Computed values

We ran RPBE on r²SCAN geometries on In in solid solution in ZrB$_{2}$ (P6/mmm) (rich limits set by the pure elements or spontaneous vacancies, ignoring other compounds) (remark: the same calculation in r2SCAN missed its lab check; may not be converged with the cell's size; this route is in doubt) and found that its equilibrium activation energy Q for diffusion via Zr vacancies in the Zr-rich limit, measured from its lowest-energy site is 10.32 eV and its Q (V_Zr mechanism, equilibrium, B-rich, from the most stable site) is 6.95 eV. We ran r2SCAN on Pd in solid solution in ZrSi$_{2}$ (Cmcm) (rich limits set by the pure elements or spontaneous vacancies, ignoring other compounds) (remark: this method missed its lab check) and found that its equilibrium activation energy Q for diffusion via Zr vacancies in the Zr-rich limit, measured from its lowest-energy site is 10.35 eV, its Q (V_Si mechanism, equilibrium, Zr-rich, from the most stable site) is 1.68 eV, its Q (V_Zr mechanism, equilibrium, Si-rich, from the most stable site) is 6.39 eV and its equilibrium activation energy Q for diffusion via Si vacancies in the Si-rich limit, measured from its lowest-energy site is 2.47 eV.